- Co2PdNi2 in R-3m: DFT (PBEsol) calculated band gap 0.00 eV
- (110)-oriented Rh5NiAl4 surface in P4/mmm, slab thickness = 4.2 Å: PBEsol+DMFT calculated band gap 0.00 eV